First-principles data

* AgBaSb (space group P6<sub>3</sub>/mmc, hexagonal), Ag-site Cd (Cd<sub>Ag</sub>), 1 in 8: SevenNet-l3i5 (machine-learned potential) substitution energy E<sub>sub</sub> 0.08 eV
* InN<sub>3</sub>ScY (space group C2, monoclinic), In-site Cd (Cd<sub>In</sub>) (site 1 of 2), 1 in 6: r²SCAN+rVV10 substitution energy E<sub>sub</sub> 1.75 eV
* HfMg<sub>3</sub>N<sub>6</sub>Ti<sub>2</sub> (space group C2/m, monoclinic), N-site S (S<sub>N</sub>) (site 2 of 2), 1 in 18: PET-OMat-S (machine-learned potential) substitution energy E<sub>sub</sub> 1.14 eV
* Ba<sub>3</sub>In<sub>2</sub>O<sub>6</sub> (space group I4/mmm, tetragonal), Ba-site Lu (Lu<sub>Ba</sub>) (8-fold site), 1 in 9: PET-OMat-S (machine-learned potential) substitution energy E<sub>sub</sub> -1.61 eV
* Hg<sub>2</sub>SeTe<sub>3</sub>Zn<sub>2</sub> (space group R3m, rhombohedral), Se-site Cl (Cl<sub>Se</sub>), 1 in 4: DFT (PBEsol) substitution energy E<sub>sub</sub> 0.21 eV
* spinel mercury chromite, Hg-site In (In<sub>Hg</sub>), 1 in 4: DFT (PBEsol) substitution energy E<sub>sub</sub> -1.54 eV
* wurtz-kesterite CoLi<sub>2</sub>S<sub>4</sub>Sn, Co-site Fe (Fe<sub>Co</sub>), 1 in 4: MACE-MPA-0 (machine-learned potential) substitution energy E<sub>sub</sub> -0.39 eV
* orthorhombic lanthanum gallate, Ga-site Hg (Hg<sub>Ga</sub>), 1 in 8: HSE06 hybrid DFT substitution energy E<sub>sub</sub> 7.00 eV
* AsGa<sub>6</sub>N<sub>2</sub>P<sub>3</sub> (space group P3m1, trigonal), As-site Se (Se<sub>As</sub>), 1 in 4: PET-OMat-S (machine-learned potential) substitution energy E<sub>sub</sub> -0.41 eV
* B<sub>3</sub>Mo<sub>5</sub> (space group Fmmm, orthorhombic), B-site S (S<sub>B</sub>) (10-fold site), 1 in 12: HSE06 hybrid DFT substitution energy E<sub>sub</sub> 1.18 eV
* ordered AlP<sub>0.75</sub>As<sub>0.25</sub> (space group P3m1, trigonal), As-site Sb (Sb<sub>As</sub>), 1 in 4: HSE06 hybrid DFT (remark: doubtful: it includes the strain energy of another functional's geometry) substitution energy E<sub>sub</sub> 1.26 eV
* MoS<sub>3</sub>TeTi (space group P3m1, trigonal), Mo-site Bi (Bi<sub>Mo</sub>) (next to 6 S), 1 in 6: r²SCAN+D3(BJ) substitution energy E<sub>sub</sub> 3.74 eV
* ordered Mg<sub>0.75</sub>Zn<sub>0.25</sub>O (space group Cm, monoclinic), Mg-site Na (Na<sub>Mg</sub>) (site 1 of 3), 1 in 12: DFT (PBEsol) substitution energy E<sub>sub</sub> 4.57 eV
* CoFeGaHf (space group F-43m, cubic), Ga-site Zn (Zn<sub>Ga</sub>), 1 in 8: r2SCAN meta-GGA substitution energy E<sub>sub</sub> 1.05 eV
* MgSc3Ru2 (space group P4/mmm), Pt substituting for Ru, 1 in 8: AM05 (remark: doubtful: it includes the strain energy of another functional's geometry) substitution energy E<sub>sub</sub> -1.47 eV
* SrBi2O4 (space group C2/m), S substituting for O (site 2 of 4), 1 in 16: HSE06 hybrid DFT (remark: doubtful: it includes the strain energy of another functional's geometry) substitution energy E<sub>sub</sub> 1.43 eV
* IrO2 (space group P42/mnm), V substituting for Ir, 1 in 8: r2SCAN meta-GGA (remark: doubtful) substitution energy E<sub>sub</sub> -5.01 eV
* perovskite gadolinium nickelate (space group Pnma, orthorhombic), O-site N (N<sub>O</sub>) (4-fold site), 1 in 24: r2SCAN meta-GGA substitution energy E<sub>sub</sub> 4.36 eV
* Al<sub>2</sub>InSc<sub>5</sub> (space group I4/mcm, tetragonal), Sc-site Ti (Ti<sub>Sc</sub>) (6-fold site), 1 in 20: DFT (PBEsol) substitution energy E<sub>sub</sub> 0.53 eV
* CuGaO<sub>6</sub>Sn<sub>2</sub> (space group R3, rhombohedral), Ga-site Hg (Hg<sub>Ga</sub>), 1 in 4: PET-OMAD-S (machine-learned potential) substitution energy E<sub>sub</sub> 3.40 eV
* CoCu3Al4 (space group P4/mmm), Hg substituting for Al (next to 6 Al and 8 Cu), 1 in 16: PET-OMat-S (machine-learned potential) substitution energy E<sub>sub</sub> 0.88 eV
* Ag<sub>4</sub>CdGe<sub>2</sub>S<sub>7</sub> (space group Cc, monoclinic), S-site Br (Br<sub>S</sub>) (site 6 of 7), 1 in 14: HSE06 hybrid DFT substitution energy E<sub>sub</sub> 0.55 eV
* Heusler GeLiNi<sub>2</sub> (space group Fm-3m, cubic), Ni-site Au (Au<sub>Ni</sub>), 1 in 16: r²SCAN-L (remark: doubtful: it includes the strain energy of another functional's geometry) substitution energy E<sub>sub</sub> 0.83 eV
* Al<sub>2</sub>AuZr<sub>2</sub> (space group P4/mbm, tetragonal), Au-site Pt (Pt<sub>Au</sub>), 1 in 8: HSE06 hybrid DFT (remark: doubtful: it includes the strain energy of another functional's geometry) substitution energy E<sub>sub</sub> -1.40 eV